Calculated properties

triclinic BaSrCu [P1] by PBEsol -> theoretical gap between the highest occupied and lowest unoccupied levels 0.000 eV
Ga3AlB4N8 [P3m1], Si substituting for B (site 2 of 4), 25% Si by vdW-DF-cx -> theoretical gap between the highest occupied and lowest unoccupied levels 0.000 eV
Sb4O5Br2 [P21/c], neutral Br vacancy, 44-atom cell by DD-PBE0 -> theoretical gap between the highest occupied and lowest unoccupied levels 1.985 eV, cell spin magnetic moment 1 μB, maximum atom-resolved spin moment 0.151 μB
orthorhombic ordered PbS0.25Se0.75 [Imm2], Ga_{Pb} defect (site 2 of 3), 1 in every 16 substituted by HSE06 -> theoretical gap between the highest occupied and lowest unoccupied levels 0.000 eV
cubic InN (indium nitride) [F-43m], Sb_{In} defect, 1 in every 16 substituted by r²SCAN+rVV10 -> theoretical gap between the highest occupied and lowest unoccupied levels 0.030 eV
BaAg2SnS2Se2 [C2], P substituting for Se, 1 in 8 by PBEsol -> theoretical gap between the highest occupied and lowest unoccupied levels 0.000 eV
stannite copper cadmium tin sulfide [I-42m] by PBE0-1/3 -> theoretical gap between the highest occupied and lowest unoccupied levels 2.574 eV
monoclinic LaIn2BiSe4 [P2/m], As_{Se} defect (next to 2 Bi, 3 In and 1 La), 1 in every 16 substituted by optB88-vdW -> theoretical gap between the highest occupied and lowest unoccupied levels 0.000 eV
rhombohedral SnSb2Te4 [R-3m], P_{Sn} defect, 1 in every 4 substituted by rVV10 -> theoretical gap between the highest occupied and lowest unoccupied levels 0.000 eV
Ga8BiSe7 [C2/m], close pair by r²SCAN+D3(BJ)-ATM -> theoretical gap between the highest occupied and lowest unoccupied levels 0.307 eV
trigonal Hf3Zr2S9Se [P3m1], Cl_{S} defect (site 7 of 9), 1 in every 27 substituted by RS-DDH -> theoretical gap between the highest occupied and lowest unoccupied levels 0.000 eV
delafossite copper gallium oxide, Hg_{Ga} defect, 25% Hg-doped by DSH -> theoretical gap between the highest occupied and lowest unoccupied levels 0.000 eV, cell spin magnetic moment 1 μB, maximum atom-resolved spin moment 0.423 μB